Computed values

Compound & System & Theory & Remark & Quadrupole coupling C_Q of ¹⁷O [MHz] \\
\hline
amorphous InGaZnO4 & O atom (bonded to 1 In, 1 Ga and 1 Zn; 2.47 Å from the defect) at interstitial H (charge -1; as a hydroxyl; nearest metals Zn at 2.4 Å, Zn at 2.5 Å, In at 2.6 Å, Zn at 3.0 Å and Ga at 3.4 Å) & HSE06 on r²SCAN geometries & such values missed their lab check; a learned potential made the glass; metals trap two of the electrons, and in HSE06 such forms are almost never as stable as charge +1 & 4.66 \\